Computed values

crystal	symmetry	theory	remark	magnetization M [μB/atom]
PdSn	Pnma	r²SCAN+rVV10	-	0.00
As₂CeKNi₂	P3̄m1	PBE	-	0.00
LiYPtSn	F-43m	r2SCAN	-	0.00
CaHf₃S₆	C2/m	PBEsol	-	0.00
Ba₂ClCsGeS₄	P2₁/c	r²SCAN+rVV10	-	0.00
Al₃Nb₅Zr₄	Amm2	PBEsol	-	0.00
BBeLi	P2₁/m	r2SCAN	-	0.00
B₂BeLiN₃	Cm	r2SCAN	-	0.00
Cl₄Na₂Zn	I4̄2m	r²SCAN+rVV10	-	0.00
Cs2Na2ZrTe4	C222	r²SCAN+rVV10	-	0.00
HfNCl	Pmmn	HSE06+D3	-	0.00
IInTe	Pca2₁	HSE06+D3	-	0.00
ReIrB4	P-6m2	r2SCAN	-	0.00
rocksalt MnO	-	r²SCAN+U	-	0.00
SmPaC2	R-3m	r2SCAN	4f moments left out	0.00
rock-salt SrO	Fm-3m	r²SCAN+rVV10	-	0.00